Simulation summary

Sr3Bi2Se6 (Cmcm) | HSE06+D3 | calculated band gap E_g 2.2 eV
orthorhombic yttrium ruthenium boride (YRuB₂) (Pnma), (101)-oriented surface | r²SCAN (remark: on (101), with the saddle 0.81 eV below the gas) | energy barrier for dissociating gaseous H₂O on the surface (r²SCAN) 0.00 eV
monoclinic Ba-Ag-Ga compound Ba₈AgGa₂ (C2/m) | r2SCAN+rVV10 | formation energy -0.2 eV per atom
monoclinic scandium rhodium tungsten oxide (Sc₁₁RhW₁₂O₄₈) (P2/m) | r2SCAN+U | elastic shear modulus 102 GPa | modulus of elasticity 264 GPa